Simulation summary

formula, case, theory, remark, D_0 [eV]
gas-phase dissociation PH(tBu) → PH + tBu, -, ωB97M-V//ωB97X-D3(BJ), not checked against measurements, 2.61
gas-phase dissociation Hf(OEt) → Hf + OEt, -, B2GP-PLYP-D3(BJ)//ωB97X-D3(BJ), not checked against measurements; an atom's spin-orbit lowering may be too small; a structure keeps a stray imaginary mode, 5.31
gas-phase dissociation Hdmap → CH2NMe2 + CH3CHOH, parent molecule: 1-dimethylamino-2-propanol, B2GP-PLYP-D3(BJ)//ωB97X-D3(BJ), not checked against measurements, 3.26
the gas-phase dissociation C2F5Br → CF2Br + CF3, parent molecule: bromopentafluoroethane, ωB97M-V//ωB97X-D3(BJ), not checked against measurements, 4.00